* cubic Sc1 Se1 (F-43m): PET-MAD-S 1.6 (machine-learned potential) (remark: doubtful: it includes the strain energy of another functional's geometry) formation energy -1.41 eV/atom